Simulation summary

Pd was studied in rev-vdW-DF2 (remark: doubtful), where its density of states within about 0.4 eV of the Fermi level equals 1.556 states/eV per atom.
Within r²SCAN+rVV10, the N$_{\mathrm{S}}$ defect (next to 3 Ta) in hexagonal ordered Ta$_{0.5}$Nb$_{0.5}$S$_2$ (space group P$\bar{6}$m2, No. 187) (substituted fraction x = 1/16) (remark: doubtful) is found to have a density of states within about 0.4 eV of the Fermi level of 0.625 states/eV per atom.
Within DFT (PBEsol), MgAl3Si8 (space group R-3m) is found to have a density of states within about 0.4 eV of the Fermi level of 0.290 states/eV per atom, a shear modulus (Hill average) of 47.04 GPa, a Young's modulus (Hill average) of 117.2 GPa, an elastic constant C11 of 156.5 GPa, an elastic constant C12 of 47.98 GPa and an elastic constant C13 of 40.06 GPa.
Within GFN1-xTB (tight binding), trigonal MoS$_2$Se$_2$Ti (space group P3m1, No. 156) (remark: doubtful: it relaxed to a cell whose proportions differ from the given one's by over 8%) is found to have a density of states within about 0.4 eV of the Fermi level of 0.540 states/eV per atom.
Within WC, orthorhombic palladium platinum germanide (PdPtGe$_2$) (space group Pmn2$_1$, No. 31) is found to have a density of states within about 0.4 eV of the Fermi level of 0.280 states/eV per atom.
The neutral N$_{\mathrm{i}}$ defect in cubic iridium silicide (IrSi$_2$) (space group Fm$\bar{3}$m, No. 225) (cell size N$_{atoms}$ = 48) was studied in DFT (PBEsol), where its density of states within about 0.4 eV of the Fermi level equals 0.348 states/eV per atom.
The Zr$_{\mathrm{Nb}}$ defect (6-fold site) in hexagonal niobium indium carbide (Nb$_4$InC$_3$) (space group P6$_3$/mmc, No. 194) (with 12.5% zirconium) was studied in WC, where its density of states within about 0.4 eV of the Fermi level equals 0.263 states/eV per atom.
The Zr$_{\mathrm{Ta}}$ defect in monoclinic Ta-W-Mo compound TaWMo$_2$ (space group P2/m, No. 10) (with 12.5% zirconium) was studied in DFT (PBEsol), where its density of states within about 0.4 eV of the Fermi level equals 0.470 states/eV per atom.